DFT results

At the HISS+SOC level, the (101) surface of Ir2AuSi2 in I4/mmm (6.9 Å film) shows a theoretical band gap Eg of 0.00 eV. Measurements on InSn (phase not stated) find a band gap of 0 eV (a metal, no gap). According to GGA-PBEsol, hexagonal InSn in P-6m2 has a theoretical band gap Eg of 0.00 eV. At the SG4 level, the (001) surface of La5Pt2 in C2/c (3.6 Å film) shows a theoretical band gap Eg of 0.00 eV. According to HSE, the (10-10) rhombohedral AuSn2Sb surface in R-3m (3.6 Å film) has a theoretical band gap Eg of 0.00 eV. According to sX-LDA, monoclinic Rb2MoO2S2 in C2/c has a theoretical band gap Eg of 2.81 eV. According to HSE, tetragonal FeCo5Ni2 in I4/mmm has a theoretical band gap Eg of 0.00 eV. At the HISS level, the (110) monoclinic RhIr2Te6 surface in C2/m (7.9 Å film) shows a theoretical band gap Eg of 0.00 eV. According to HSE, cubic Cs2KInCl6 in Fm-3m has a theoretical band gap Eg of 5.05 eV. At the r2SCAN+SOC level, the (010) triclinic V2Mo13 surface in P-1 (12.7 Å film) shows a theoretical band gap Eg of 0.00 eV. At the BEEF-vdW level, monoclinic PtTaNbTe6 in Cm shows a theoretical band gap Eg of 0.00 eV. At the PBEsol+DMFT level, the (11-20) trigonal W2MoSiC4 surface in P3m1 (4.7 Å film) shows a theoretical band gap Eg of 0.00 eV. At the WC level, the (10-10) surface of Y3Au2Ag3 in P-62m (19.1 Å film) shows a theoretical band gap Eg of 0.00 eV. At the HSE level, the (001) orthorhombic V2Ni3 surface in Cmcm (6.1 Å film) shows a theoretical band gap Eg of 0.00 eV. At the HISS level, the (11-20) rhombohedral Mn2ZnC surface in R-3m (7.0 Å film) shows a theoretical band gap Eg of 0.00 eV. Experiment gives BaCrO4 (Pnma) a band gap of 2.63 eV. At the HSE level, tetragonal BaCrO4 in I41/amd shows a theoretical band gap Eg of 4.05 eV. At the r²SCAN level, the (010) surface of ZrTa2C3 in C2/c (14.3 Å film) shows a theoretical band gap Eg of 0.00 eV.